## bare monoclinic HfO2(-111), reaction MeOH → OMe* + H* (dissociative adsorption), 1.31 nm² cell
r2SCAN+rVV10 results
remark: charges from the smooth valence density
q_Bader of the atoms that came from the gas, at the transition state: -0.02 e
Bader charge summed over the atoms from the gas phase, adsorbed products: 0.03 e

## low-density amorphous structure of InGaZnO4 at 5.24 grams per cubic centimetre, O atom (of a hydroxyl; neighbours Ga at 1.88 Å (which has 4 O), Zn at 2.17 Å (4 O); H at 0.972 Å; 0.97 Å from the defect) at interstitial H (charge +1; as a hydroxyl; nearest metals Ga at 2.4 Å, Zn at 2.7 Å, Zn at 2.9 Å, Zn at 2.9 Å and Ga at 3.1 Å), 1 eV broadening, energy scale calibrated to ZnO's measured peak
r2SCAN with half a core hole results
remark: not checked against measurements; a learned potential made the glass
height of the only peak in the O K-edge absorption cross-section: 1.45 Mb

## anatase TiO2 (I41/amd) with W on 3.12% of the Ti sites (9.1×10²⁰ cm⁻³), periodic array of neutral dopants, at the undoped r2SCAN lattice
r2SCAN results
remark: not checked against measurements
Δ_SOC(EF − EC) for the undoped host with rigid bands at the same electron concentration n: 0.000 eV

## bare Si(100), with buckled dimers (p(2×2)), one impact of a neutral 25 eV Xe atom, incident along the normal, aimed at a point 0.1 Å from the highest Si atom, on a line that passes 0.10 Å from Si at the top and 1.82 Å from Si 1.4 Å below the top, slab at 0 K, depths below the host's highest atom, negative above it
r2SCAN molecular dynamics results
remark: one trajectory, not a mean
E_kin,slab(t = 551.4 fs): 4.81 eV
E_kin,slab(t = 593.4 fs): 4.83 eV

## MFM capacitor at V = 0 (film: Pca21 HfO2 (001), both electrodes: Mo (110)), 8 cation planes thick, bcc Mo strained to fit the film, abrupt single-domain model, polarization counted from cubic fluorite, with 1/2 O added and 1/2 H added for each outermost cation at its top interface, polarized away from the top interface
r2SCAN+rVV10 results
remark: not checked against measurements
mid-film out-of-plane polarization as a fraction of the bulk value: 104 %

## reaction [Cd(C6H5O2)(H2O)4]⁺ ⇌ [Cd(C6H4O2)(H2O)3] + H2O + H⁺ in aqueous solution, ligand, in any protonation state: catecholate
PBE0-D3(BJ)/SMD//B3LYP-D4 with no outer waters and a literature proton hydration energy results
remark: the same calculation in ωB97M-V/SMD missed its lab check; the method's mean absolute error on like measurements is 4.1 log units
pK_a at 25 °C: 9.0

## bottom W(110) / wurtzite Al0.67Sc0.33N (0001) / top Al(111) capacitor at short circuit, 8 cation planes thick, ordered alloy with zigzag chains of the rarer cation, bcc W and fcc Al strained to fit the film, abrupt single-domain model, at the bottom electrode
r2SCAN+rVV10 results
remark: this method missed its lab check; an electrode reconstructed; includes any change in the interface's bonding
change in electron barrier height on polarisation reversal (pointing away from the electrode minus towards it): -0.58 eV
effective electrode screening length (λ_eff): -0.024 Å

## shorted capacitor of wurtzite Al0.67Sc0.33N (0001) between a molybdenum (110) bottom electrode and a tungsten (110) top electrode, 8 cation planes thick, ordered alloy with zigzag chains of the rarer cation, bcc Mo and bcc W strained to fit the film, abrupt single-domain model, polarized away from the top interface
r2SCAN+rVV10 results
remark: the same calculation in HSE06 missed its lab check
electron Schottky barrier height with polarization pointing away from the interface: 0.96 eV
Φn (P pointing toward the interface): 1.42 eV
hole barrier Φh at the interface with negative bound polarization charge: 2.37 eV
hole barrier height for polarization directed toward the interface: 1.92 eV

## W replacing Ir at the coincidence interface of IrAl(110) with O-terminated α-quartz SiO2(0001), one solute atom per 1.27 nm², matched at 10:6 surface cells, rotated by 0°, SiO2 strained by 1.4% and -0.6%
r2SCAN results
remark: this method missed its lab check; an idealized interface, with no sites tried inside the SiO2; the partner has distorted; the host has moments that may be an artifact; the conductor would break within itself first; the fracture surfaces are metastable; the bare oxygen-rich face may have a lower form
Rice-Wang strengthening energy per solute atom (positive = strengthening, negative = embrittling), solute remaining on the IrAl surface: 1.25 eV
solute-induced change in the work of separation per unit area, with the solute left on the IrAl fracture surface: 0.16 J m⁻²

## Ge(100)-(2×1):H with one H bonded to each Ge of every dimer, band of the C-H stretch of CH3 bonded to N (the higher in wavenumber of 2 such; one mode per cell) at the reacting site after the step Ge-H* + Hf(NEtMe)4 → Ge-NEtMe* + HfH(NEtMe)3, 1.3 nm² cell
rev-vdW-DF2 results
remark: the product may have lower forms
mean internuclear distance r of the bonds taking part in the stretch: 1.104 Å

## VN (P-6m2), manganese diffusion via vacancies, on V's site, paired with a vacancy of V
RPBE on r2SCAN geometries results
remark: not checked against measurements; activation energies built on it missed their lab check
barrier to migration parallel to the (001) plane: 2.28 eV
upper bound on the 3D migration barrier: 2.53 eV
highest saddle-point energy for solute jumps, relative to the most stable solute–vacancy pair: 1.87 eV

## gaseous GeCl2(OtBu), name: (tert-butoxo)dichlorogermanium
binary-encounter-Bethe (BEB) theory on G0W0 levels//ωB97X-D3(BJ) results
remark: this method missed its lab check
peak total electron-impact ionisation cross-section: 23.0 Å²